DFT results

Within DFT-r2SCAN, Mo at the Rh Σ3 (112)[1-10] symmetric tilt GB (fcc) (solute coverage of one atom per 0.71 nm²) (remark: not checked against measurements) is found to have a free-surface segregation energy from a substitutional site in bulk Rh (negative if bound) (solute at its most stable site on either fracture surface) of -0.20 eV.